Calculated properties

SrPd2Si2 in I4/mmm, (100) surface, 10.7 Å film | SevenNet-l3i5 (machine-learned potential) | surface energy γ 0.79 J/m²
Al3 Rh2(10-10) surface in P-3m1, 10.8 Å film | r²SCAN | surface energy γ 2.07 J/m²